DFT results

r²SCAN predicts that the (10-12) surface of MnFeAl (space group P63/mmc, hexagonal) has a work function φ of 4.3 eV. r²SCAN predicts that Ta3Mo5 (space group Immm, orthorhombic) has a ratio of the second-largest to the largest principal plasma energy of 0.97, a solar-weighted absorptance of a planar surface of 35 %, a luminous transmittance in daylight (10 nm film) of 17 %, a negative of the ratio of the real to the imaginary part of the permittivity at 633 nm of 0.12, a R(633 nm) of 60 % and an absolute reflectance anisotropy between polarizations at 633 nm of 4 points. DD-RSH-CAM with spin-orbit coupling predicts that Al2WO6 (space group P42/mnm, tetragonal) has a calculated energy by which the lowest direct gap exceeds the band gap with the DD-RSH-CAM functional of 0.00 eV. r²SCAN predicts that Mg2IrCu3 (space group R-3m, rhombohedral) has an E_form of -0.2 eV atom⁻¹.